{"formula": "In4As3N", "sg": "Pm-3m", "xc": "TPSS", "remark": "doubtful: it includes the strain energy of another functional's geometry", "energy of mixing from InN and InAs in the Fm-3m structure [meV/atom]": 272.5}